Computed values

We ran LDA on the (110) surface of NiSi2 (Fm-3m) (9.6 Å film) and found that its density of states within about 0.2 eV of the Fermi level is 0.271 states/eV per atom.
When a slab model of the (110) surface of MgPd (around 9 angstroms thick, outermost magnesium swapped out for calcium) is calculated with LDA (remark: doubtful), the density of states within about 0.2 eV of the Fermi level is 0.399 states/eV per atom.
When a sheet of MoReS4 (C2/m) (2 layers) is calculated with PBE, the density of states within about 0.2 eV of the Fermi level is 0.465 states/eV per atom.
When TiW2 (Cmmm) is calculated with PBE, the density of states within about 0.2 eV of the Fermi level is 0.978 states/eV per atom.
We ran r2SCAN+rVV10 on a (010) film of IrNiSi2 (about 12 Å thick (on the ordered crystal's own axes)) and found that its density of states within about 0.2 eV of the Fermi level is 0.309 states/eV per atom.
We ran PW91 on a (10-10) film of Al (about 7 Å thick) and found that its density of states within about 0.2 eV of the Fermi level is 0.444 states/eV per atom.
We ran PBEsol on a slab model of the (001) surface of MgO (around 10 angstroms thick, outermost magnesium swapped out for copper) and found that its density of states within about 0.2 eV of the Fermi level is 0.491 states/eV per atom.
When the Sr (001) surface (No. 229) (21.0 Å thick) is calculated with LDA (remark: doubtful), the density of states within about 0.2 eV of the Fermi level is 1.419 states/eV per atom.
When the HfMoCN (11-20) surface (No. 156) (9.0 Å thick) is calculated with r2SCAN, the density of states within about 0.2 eV of the Fermi level is 0.531 states/eV per atom.
When CuSe (P63/mmc) is calculated with LDA, the density of states within about 0.2 eV of the Fermi level is 0.637 states/eV per atom.
When Co₃Cu₃Al₂ (No. 166) is calculated with PBEsol, the density of states within about 0.2 eV of the Fermi level is 0.807 states/eV per atom, the spin polarisation near the Fermi level is -45.16 % and the largest spin moment on one atom is 1.266 μB.
We ran PBE on TiVMnCo (No. 99) and found that its density of states within about 0.2 eV of the Fermi level is 0.864 states/eV per atom, its spin polarisation near the Fermi level is 52.99 %, its largest spin moment on one atom is 0.872 μB, its shear modulus (Hill average) is 80.58 GPa, its Young's modulus (Hill average) is 212.7 GPa and its elastic constant C11 is 344.3 GPa.
We ran PBE on the (110) surface plane of osbornite (TiN) (7.4 Å thick) and found that its density of states within about 0.2 eV of the Fermi level is 0.496 states/eV per atom.
We ran PBEsol on the RhCoPt₂ (010) surface (No. 12) (4.0 Å thick) and found that its density of states within about 0.2 eV of the Fermi level is 1.566 states/eV per atom, its spin polarisation near the Fermi level is -39.05 % and its largest spin moment on one atom is 2.111 μB.
When the (010) surface of HfTa2NbC4 (C2/m) (7.9 Å film) is calculated with r2SCAN, the density of states within about 0.2 eV of the Fermi level is 0.330 states/eV per atom.
When a two-dimensional (2D) nanosheet of VOBr (No. 59) (layer number N = 1) is calculated with PBE+D3(BJ), the density of states within about 0.2 eV of the Fermi level is 0.777 states/eV per atom, the spin polarisation near the Fermi level is 100 % and the largest spin moment on one atom is 1.883 μB.
When the TiCoSi (100) surface (No. 62) (12.1 Å thick) is calculated with LDA, the density of states within about 0.2 eV of the Fermi level is 0.891 states/eV per atom.
When the BAlSb₂ (11-20) surface (No. 160) (6.1 Å thick) is calculated with PBE, the density of states within about 0.2 eV of the Fermi level is 0.259 states/eV per atom.
When a slab model of the (001) surface of NbC (around 9 angstroms thick, outermost niobium swapped out for hafnium) is calculated with r2SCAN, the density of states within about 0.2 eV of the Fermi level is 0.260 states/eV per atom.
We ran PBE on the AuAg₂ (0001) surface (No. 164) (14.5 Å thick) and found that its density of states within about 0.2 eV of the Fermi level is 0.295 states/eV per atom.
When AlVSe₄ (No. 10) is calculated with LDA, the density of states within about 0.2 eV of the Fermi level is 0.477 states/eV per atom and the largest spin moment on one atom is 0.001 μB.
We ran r2SCAN on the (100) surface of Ni2InBi (Pmn21) (8.1 Å film) and found that its density of states within about 0.2 eV of the Fermi level is 0.603 states/eV per atom.
When the (100) surface of Co3NiSi4 (P21) (8.9 Å film) is calculated with r2SCAN, the density of states within about 0.2 eV of the Fermi level is 0.714 states/eV per atom.
We ran LDA on a two-dimensional (2D) nanosheet of NbS₂ (No. 194) (layer number N = 1) and found that its density of states within about 0.2 eV of the Fermi level is 0.827 states/eV per atom.
We ran PW91 on the InSn (010) surface (No. 12) (10.1 Å thick) and found that its density of states within about 0.2 eV of the Fermi level is 0.522 states/eV per atom.
When the Ru₃Pt (100) surface (No. 44) (6.8 Å thick) is calculated with r2SCAN, the density of states within about 0.2 eV of the Fermi level is 1.229 states/eV per atom.
We ran PBEsol on a two-dimensional (2D) nanosheet of Hf₃SnSe₈ (No. 164) (N = 2 layers) and found that its density of states within about 0.2 eV of the Fermi level is 0.144 states/eV per atom.
When the (110) surface of NaScPd2 (P4/mmm) (9.1 Å film) is calculated with PBE (remark: doubtful), the density of states within about 0.2 eV of the Fermi level is 0.419 states/eV per atom.
We ran LDA on the hexagonal TaSi₂ (0001) surface (4.4 Å thick) and found that its density of states within about 0.2 eV of the Fermi level is 0.614 states/eV per atom.
We ran PBE on CoCu (No. 187) and found that its density of states within about 0.2 eV of the Fermi level is 0.979 states/eV per atom, its mean Fermi velocity is 3.215 10⁵ m/s, its spin polarisation near the Fermi level is -65.36 % and its largest spin moment on one atom is 1.563 μB.
When NbMoS₂Se₂ (No. 6) is calculated with r2SCAN, the density of states within about 0.2 eV of the Fermi level is 0.401 states/eV per atom.
When the NbW₂ (100) surface (No. 69) (6.4 Å thick) is calculated with PBEsol, the density of states within about 0.2 eV of the Fermi level is 1.221 states/eV per atom.